Task: estimate the r2SCAN on a learned potential's geometries result for an extra Cl atom in amorphous Ta4N5 (mean over cells) (remark: a learned potential made the glass; too high, as those sites weren't relaxed in DFT).
Answer: median of E_site − E_min over the other sites 4.01 eV

Task: estimate the r2SCAN on a learned potential's geometries result for one oxygen atom introduced into the amorphous TiN structure (mean across supercells) (remark: a learned potential made the glass; too high, as those sites weren't relaxed in DFT).
Answer: median of E_site − E_min over the other sites 3.57 eV